Simulation summary

formula  space group  system  functional  remark  result
Mg8MnNi15  R-3m  -  MS1  doubtful  spin polarization near the Fermi level -0.49 %
tetragonal NiRuScSi2  I-4m2  -  HSE  -  density of states N(E) averaged over approximately EF ± 0.2 eV 0.316 states/eV per atom
Cd5S4Se  R-3m  (11-20) surface, 3.8 Å film  HSE  doubtful: it includes the strain energy of another functional's geometry  γ_surf 0.4 J m⁻²
Nb6Mn5Ru  Immm  -  HSE  doubtful: it includes the strain energy of another functional's geometry  enthalpy of formation 0.4 eV/atom
rhombohedral CoPtO2  R-3m  Al substitutional on Pt, 1 out of 7  HSE  doubtful  density of states N(E) averaged over approximately EF ± 0.4 eV 0.068 states/eV per atom
triclinic In4PAs2Sb  P1  neutral In vacancy (next to 2 As and 2 Sb), 32-atom supercell, elemental reference states  r²SCAN  -  defect formation energy 2.7 eV
tetragonal RuZr4  I4/m  neutral Ru vacancy, 25-atom host supercell, Ru-rich regime  PET-OMat-S (machine-learned potential)  -  defect formation energy 2.1 eV
orthorhombic Mo7WN4  Pmm2  neutral Mo vacancy (site 6 of 7), 24-atom supercell, elemental reference states  r²SCAN  -  defect formation energy 1.6 eV
rhombohedral Ni9Ti2Zr  R-3m  (0001) surface, 18.7 Å thick film  PET-OMAD-S (machine-learned potential)  -  γ_surf 2.3 J m⁻²
Ti3NbPt12  P4/mmm  neutral Ti vacancy (site 1 of 2), 32-atom cell  GGA-PBEsol  -  density of states N(E) averaged over approximately EF ± 0.4 eV 0.543 states/eV per atom
chalcopyrite zinc tin phosphide  -  Ta substitutional on Zn, 1 out of 8  r²SCAN+D3(BJ)  doubtful: the moment doesn't fit the electron count, so bands are partly filled on this k-mesh  total magnetization of the cell 1.37 μB; maximum local spin moment 0.580 μB
monoclinic Zn4HgS2Te3  Cm  (010) surface, 4.1 Å thick film  vdW-DF3-opt1  -  ionization energy 5.7 eV
tetragonal Ga5Pd  I4/mcm  -  LDA  doubtful  density of states N(E) averaged over approximately EF ± 0.4 eV 0.256 states/eV per atom
tetragonal Ni4PtFeMn4  P4mm  (110) surface, 8.2 Å thick film  HSE  -  work function 4.2 eV
Cs3Bi2Cl9  P321  (0001) surface, 9.4 Å film  r²SCAN  doubtful: it includes the strain energy of another functional's geometry  γ_surf 0.1 J m⁻²
trigonal Al2ZnNi2  P-3m1  neutral Ni vacancy, 30-atom supercell, elemental reference states  GGA-PBEsol  -  defect formation energy 1.6 eV